{"compound": "amorphous SiO2 with 4.1 OH/nm²", "system": "tetrakis(dimethylamido)hafnium adsorbed on a full inhibitor layer of 2,2,6,6-tetramethyl-3,5-heptanedione (enol) (bound by Hthd + OH* → C11H19O2* + H2O; 1.4 per nm²), 1.45 nm² cell", "method": "r²SCAN+rVV10", "remark": "one patch of a glass that a learned potential made; the reference layer relaxed to a lower form; the slab has a lower form", "d(Hf_mol···H_inh), shortest [Å]": 3.30, "precursor Hf height relative to the top of the undisturbed layer (highest heavy atom) [Å]": 0.3, "total Bader charge of the adsorbed molecule [e]": 0.02}
{"compound": "clean (001) surface of C54-type TiSi2", "system": "HfCl4 adsorbed on a full inhibitor layer of butanethiol (bound by BuSH → C4H9S* + H*; 5.1 per nm²), 1.57 nm² cell", "method": "r²SCAN+rVV10", "remark": "the slab has a lower form", "d(Hf_mol···H_inh), shortest [Å]": 3.06, "precursor Hf height relative to the top of the undisturbed layer (highest heavy atom) [Å]": 1.8, "total Bader charge of the adsorbed molecule [e]": 0.01}
{"compound": "Ru(0001) (clean surface)", "system": "tetrakis(dimethylamido)hafnium adsorbed on a full inhibitor layer of 3-hexyne (bound by hexyne → C6H9* + ½ H2; 3.2 per nm²), 1.57 nm² cell", "method": "r²SCAN+rVV10", "d(Hf_mol···H_inh), shortest [Å]": 3.08, "precursor Hf height relative to the top of the undisturbed layer (highest heavy atom) [Å]": 2.9, "total Bader charge of the adsorbed molecule [e]": 0.03}
{"compound": "bare (100) face of TiN", "system": "HfCl4 adsorbed on a full inhibitor layer of butylphosphonic acid (bound by BuPO3H2 → PC4H10O3* + ½ H2; 5.6 per nm²), 1.78 nm² cell", "method": "r²SCAN+rVV10", "remark": "its electronic state is in doubt", "d(Hf_mol···H_inh), shortest [Å]": 3.08, "precursor Hf height relative to the top of the undisturbed layer (highest heavy atom) [Å]": 3.4, "total Bader charge of the adsorbed molecule [e]": 0.00}
{"compound": "amorphous HfO2 with 6.7 OH/nm²", "system": "tetrakis(dimethylamido)hafnium adsorbed on a full inhibitor layer of butylamine (bound by BuNH2 + OH* → C4H10N* + H2O; 4.2 per nm²), less one molecule per cell,, 1.19 nm² cell", "method": "r²SCAN+rVV10", "remark": "one patch of a glass that a learned potential made; the adsorbed precursor has a lower state, perhaps behind a barrier", "d(Hf_mol···H_inh), shortest [Å]": 3.10, "precursor Hf height relative to the top of the undisturbed layer (highest heavy atom) [Å]": 1.0, "total Bader charge of the adsorbed molecule [e]": 0.02}
{"compound": "W(110) (clean surface)", "system": "HfI4 adsorbed on a full inhibitor layer of ethanol (bound by EtOH → C2H5O* + ½ H2; 6.7 per nm²), less one molecule per cell,, 1.48 nm² cell", "method": "r²SCAN+rVV10", "remark": "the reference layer relaxed to a lower form", "d(Hf_mol···H_inh), shortest [Å]": 3.04, "precursor Hf height relative to the top of the undisturbed layer (highest heavy atom) [Å]": 3.2, "total Bader charge of the adsorbed molecule [e]": -0.13}
{"compound": "amorphous Al2O3 with 7.2 OH/nm²", "system": "tetrakis(dimethylamido)hafnium adsorbed on a full inhibitor layer of aniline (bound by aniline + OH* → C6H6N* + H2O; 4.5 per nm²), 1.11 nm² cell", "method": "r²SCAN+rVV10", "remark": "one patch of a glass that a learned potential made; the slab has a lower form", "d(Hf_mol···H_inh), shortest [Å]": 3.10, "precursor Hf height relative to the top of the undisturbed layer (highest heavy atom) [Å]": 3.3, "total Bader charge of the adsorbed molecule [e]": 0.01}